DFT results

orthorhombic ScSi in Cmcm, off-center Si_Sc | PBEsol + dilute-defect thermodynamics (remark: not checked against measurements) | effective E_f of the defect in stoichiometric material at low T: 2.61 eV
rhombohedral MoAl5 in R-3c, aluminum-site vacancy (V_Al), the 18e Al site | r2SCAN + dilute-defect thermodynamics (remark: not checked against measurements) | effective E_f of the defect in stoichiometric material at low T: 0.95 eV
NiAl in Pm-3m, interstitial Al | RPBE + dilute-defect thermodynamics (remark: not checked against measurements; a host atom left its site as it relaxed; may not be converged with the cell's size; may depend on the cell's size) | effective E_f of the defect in stoichiometric material at low T: 5.24 eV
cubic CoSi in P213, cobalt-site vacancy (V_Co) | r2SCAN + dilute-defect thermodynamics (remark: not checked against measurements) | effective E_f of the defect in stoichiometric material at low T: 1.12 eV
CoSi2 in Fm-3m, Si on Co's site | RPBE + dilute-defect thermodynamics (remark: not checked against measurements) | effective E_f of the defect in stoichiometric material at low T: 0.54 eV
monoclinic AlCu in C2/m, copper-site vacancy (V_Cu), the 4i Cu site whose nearest neighbor is Al at 2.49 Å, cell with β = 125° | RPBE + dilute-defect thermodynamics (remark: not checked against measurements) | effective E_f of the defect in stoichiometric material at low T: 0.36 eV
Al3Lu in Pm-3m, Al vacancy | r2SCAN + dilute-defect thermodynamics (remark: not checked against measurements) | effective E_f of the defect in stoichiometric material at low T: 1.29 eV
orthorhombic TiSi in Pnma, titanium-site vacancy (V_Ti) | r2SCAN + dilute-defect thermodynamics (remark: not checked against measurements) | effective E_f of the defect in stoichiometric material at low T: 2.30 eV
hexagonal YAl3 in P63/mmc, aluminum-on-yttrium antisite defect (Al_Y) | r2SCAN + dilute-defect thermodynamics (remark: not checked against measurements) | effective E_f of the defect in stoichiometric material at low T: 1.67 eV
HfAl in Cmcm, Al vacancy | PBEsol + dilute-defect thermodynamics (remark: not checked against measurements) | effective E_f of the defect in stoichiometric material at low T: 2.24 eV
orthorhombic TiSi2 in Fddd, silicon interstitial (Si_i), with a the shortest axis and c the longest | r2SCAN + dilute-defect thermodynamics (remark: not checked against measurements; a host atom left its site as it relaxed) | effective E_f of the defect in stoichiometric material at low T: 2.36 eV
cubic LiAl3 in Pm-3m, aluminum-site vacancy (V_Al) | RPBE + dilute-defect thermodynamics (remark: not checked against measurements; defects are too plentiful for the dilute model) | effective E_f of the defect in stoichiometric material at low T: 0.84 eV
orthorhombic HfSi in Pnma, silicon-on-hafnium antisite defect (Si_Hf) | PBEsol + dilute-defect thermodynamics (remark: not checked against measurements) | effective E_f of the defect in stoichiometric material at low T: 2.98 eV
cubic Ni3Si in Pm-3m, nickel-on-silicon antisite defect (Ni_Si) | RPBE + dilute-defect thermodynamics (remark: not checked against measurements; it's magnetic in only some functionals) | effective E_f of the defect in stoichiometric material at low T: 1.08 eV
Re2Al in I4/mmm, Re vacancy | r2SCAN + dilute-defect thermodynamics (remark: not checked against measurements) | effective E_f of the defect in stoichiometric material at low T: 2.66 eV
orthorhombic Ni2Si in Pnma, silicon-on-nickel antisite defect (Si_Ni), the 4c Ni site whose nearest neighbor is Si at 2.29 Å | RPBE + dilute-defect thermodynamics (remark: not checked against measurements) | effective E_f of the defect in stoichiometric material at low T: 2.41 eV
Al3Sc in Pm-3m, Sc on Al's site | r2SCAN + dilute-defect thermodynamics (remark: not checked against measurements) | effective E_f of the defect in stoichiometric material at low T: 1.80 eV
orthorhombic Rh2Si in Pnma, rhodium interstitial (Rh_i) | PBEsol + dilute-defect thermodynamics (remark: not checked against measurements; a host atom left its site as it relaxed; may depend on the cell's size) | effective E_f of the defect in stoichiometric material at low T: 4.51 eV
orthorhombic LuSi in Cmcm, lutetium interstitial (Lu_i) | PBEsol + dilute-defect thermodynamics (remark: not checked against measurements) | effective E_f of the defect in stoichiometric material at low T: 6.47 eV
monoclinic Mo3Al8 in C2/m, molybdenum-on-aluminum antisite defect (Mo_Al), the 4i Al site whose nearest neighbor is Al at 2.68 Å, cell with β = 101° | r2SCAN + dilute-defect thermodynamics (remark: not checked against measurements) | effective E_f of the defect in stoichiometric material at low T: 2.00 eV
orthorhombic NiAl3 in Pnma, nickel-site vacancy (V_Ni) | r2SCAN + dilute-defect thermodynamics (remark: not checked against measurements) | effective E_f of the defect in stoichiometric material at low T: 1.12 eV
orthorhombic ZrSi in Cmcm, zirconium-on-silicon antisite defect (Zr_Si) | r2SCAN + dilute-defect thermodynamics (remark: not checked against measurements) | effective E_f of the defect in stoichiometric material at low T: 5.26 eV
YSi in Cmcm, Si vacancy | r2SCAN + dilute-defect thermodynamics (remark: not checked against measurements; it's magnetic in only some functionals) | effective E_f of the defect in stoichiometric material at low T: 2.08 eV
Al2Ti in Cmmm, Al on Ti's site, with the a axis shorter than b | r2SCAN + dilute-defect thermodynamics (remark: not checked against measurements) | effective E_f of the defect in stoichiometric material at low T: 1.15 eV